DFT results

When ordered Hf0.8Zr0.2N (I4/m, #87) is calculated with r²SCAN, for the best-conducting or the mean polarisation, the first plasmon energy Ep (best-conducting or mean polarisation) is 3.47 eV. When WNi4 (I4/m) is calculated with r²SCAN, for the best-conducting or the mean polarisation (remark: above a zero of ε1 at 0.82 eV that is too damped to count), the first plasmon energy Ep (best-conducting or mean polarisation) is 15.16 eV. When Ca3Ni3Al (Cmcm) is calculated with r²SCAN, for the best-conducting or the mean polarisation (remark: above a zero of ε1 at 6.31 eV that is too damped to count), the first plasmon energy Ep (best-conducting or mean polarisation) is 11.96 eV. We ran r²SCAN, for the best-conducting or the mean polarisation on Sr3Pd2Au3 (P-62m) (remark: above a zero of ε1 at 5.65 eV that is too damped to count) and found that its first plasmon energy Ep (best-conducting or mean polarisation) is 7.42 eV. When Li3Ir2In3 (R3m) is calculated with r²SCAN, for the best-conducting or the mean polarisation (remark: above a zero of ε1 at 5.00 eV that is too damped to count), the first plasmon energy Ep (best-conducting or mean polarisation) is 12.63 eV. We ran r²SCAN, for the best-conducting or the mean polarisation on Ru3W (P63/mmc, #194) (remark: above a zero of ε1 at 1.64 eV that is too damped to count) and found that its first plasmon energy Ep (best-conducting or mean polarisation) is 11.23 eV. We ran r²SCAN, for the best-conducting or the mean polarisation on Ba5Rh6O18 (Im-3) (remark: above a zero of ε1 at 1.11 eV that is too damped to count) and found that its first plasmon energy Ep (best-conducting or mean polarisation) is 19.13 eV. We ran r²SCAN, for the best-conducting or the mean polarisation on Zn3Nb3N (Fd-3m, #227) (remark: above a zero of ε1 at 0.65 eV that is too damped to count) and found that its first plasmon energy Ep (best-conducting or mean polarisation) is 16.40 eV. When Er4Sb3Te (Pmmm, #47) is calculated with r²SCAN+D4, for the best-conducting or the mean polarisation, the first plasmon energy Ep (best-conducting or mean polarisation) is 0.96 eV. When Mn2ZnTe4 (Fd-3m, #227) is calculated with r²SCAN, for the best-conducting or the mean polarisation (remark: above a zero of ε1 at 1.51 eV that is too damped to count), the first plasmon energy Ep (best-conducting or mean polarisation) is 16.07 eV. We ran r²SCAN+rVV10, for the best-conducting or the mean polarisation on In4Ni2Dy5 (Pbam, #55) (remark: above a zero of ε1 at 1.23 eV that is too damped to count) and found that its first plasmon energy Ep (best-conducting or mean polarisation) is 13.32 eV. We ran r²SCAN, for the best-conducting or the mean polarisation on Y2AsTe (R-3m) (remark: above a zero of ε1 at 1.54 eV that is too damped to count) and found that its first plasmon energy Ep (best-conducting or mean polarisation) is 16.08 eV. We ran r²SCAN, for the best-conducting or the mean polarisation on HfTiSb (I4/mmm) (remark: above a zero of ε1 at 0.91 eV that is too damped to count) and found that its first plasmon energy Ep (best-conducting or mean polarisation) is 17.46 eV. When AlMgCa (Cmcm, #63) is calculated with r²SCAN, for the best-conducting or the mean polarisation, the first plasmon energy Ep (best-conducting or mean polarisation) is 11.52 eV. When Ca3Ni4As4 (Immm) is calculated with r²SCAN, for the best-conducting or the mean polarisation (remark: above a zero of ε1 at 1.02 eV that is too damped to count), the first plasmon energy Ep (best-conducting or mean polarisation) is 16.27 eV. We ran r²SCAN, for the best-conducting or the mean polarisation on AlNb3C2 (P63/mmc, #194) (remark: above a zero of ε1 at 0.36 eV that is too damped to count) and found that its first plasmon energy Ep (best-conducting or mean polarisation) is 21.89 eV. We ran r²SCAN, for the best-conducting or the mean polarisation on NiFe5 (Cmmm, #65) (remark: above a zero of ε1 at 7.08 eV that is too damped to count) and found that its first plasmon energy Ep (best-conducting or mean polarisation) is 16.04 eV. When Zr2MgN3 (Immm, #71) is calculated with r²SCAN, for the best-conducting or the mean polarisation, the first plasmon energy Ep (best-conducting or mean polarisation) is 2.14 eV. When L12 GaFe3 is calculated with r²SCAN, for the best-conducting or the mean polarisation (remark: above a zero of ε1 at 0.45 eV that is too damped to count), the first plasmon energy Ep (best-conducting or mean polarisation) is 18.24 eV. We ran r²SCAN+rVV10, for the best-conducting or the mean polarisation on LaIrIn4 (Cmcm) and found that its first plasmon energy Ep (best-conducting or mean polarisation) is 12.33 eV. We ran r²SCAN, for the best-conducting or the mean polarisation on RhMnGe (Ima2, #46) (remark: above a zero of ε1 at 0.61 eV that is too damped to count) and found that its first plasmon energy Ep (best-conducting or mean polarisation) is 19.52 eV. When bct Sn (I4/mmm, #139) is calculated with r²SCAN, for the best-conducting or the mean polarisation, the first plasmon energy Ep (best-conducting or mean polarisation) is 13.43 eV. We ran r²SCAN, for the best-conducting or the mean polarisation on Sc5SiSe4 (I4/m, #87) (remark: above a zero of ε1 at 1.53 eV that is too damped to count) and found that its first plasmon energy Ep (best-conducting or mean polarisation) is 17.91 eV. When Pd3Ge2 (Cmcm, #63) is calculated with r²SCAN+rVV10, for the best-conducting or the mean polarisation (remark: above a zero of ε1 at 4.60 eV that is too damped to count), the first plasmon energy Ep (best-conducting or mean polarisation) is 17.44 eV. We ran r²SCAN, for the best-conducting or the mean polarisation on Zr3N (R-3c) (remark: above a zero of ε1 at 0.67 eV that is too damped to count) and found that its first plasmon energy Ep (best-conducting or mean polarisation) is 13.67 eV. When MoTaTi (C2/m, #12) is calculated with r²SCAN, for the best-conducting or the mean polarisation (remark: above a zero of ε1 at 2.34 eV that is too damped to count), the first plasmon energy Ep (best-conducting or mean polarisation) is 10.32 eV. When In2PdMg2 (I4/mmm, #139) is calculated with r²SCAN, for the best-conducting or the mean polarisation, the first plasmon energy Ep (best-conducting or mean polarisation) is 11.22 eV. When ordered ThGe0.5Si0.5 (Pmc21, #26) is calculated with r²SCAN, for the best-conducting or the mean polarisation (remark: above a zero of ε1 at 0.60 eV that is too damped to count), the first plasmon energy Ep (best-conducting or mean polarisation) is 14.74 eV. When Pd4TiSc3 (P4/mmm, #123) is calculated with r²SCAN, for the best-conducting or the mean polarisation (remark: above a zero of ε1 at 2.30 eV that is too damped to count), the first plasmon energy Ep (best-conducting or mean polarisation) is 10.80 eV. We ran r²SCAN, for the best-conducting or the mean polarisation on Sc3IrZn2 (P-3m1) (remark: above a zero of ε1 at 1.36 eV that is too damped to count) and found that its first plasmon energy Ep (best-conducting or mean polarisation) is 13.89 eV. When TaSiAs (P4/nmm, #129) is calculated with r²SCAN, for the best-conducting or the mean polarisation (remark: above a zero of ε1 at 0.67 eV that is too damped to count), the first plasmon energy Ep (best-conducting or mean polarisation) is 21.03 eV. We ran r²SCAN, for the best-conducting or the mean polarisation on YGe3 (Cmcm) and found that its first plasmon energy Ep (best-conducting or mean polarisation) is 16.12 eV.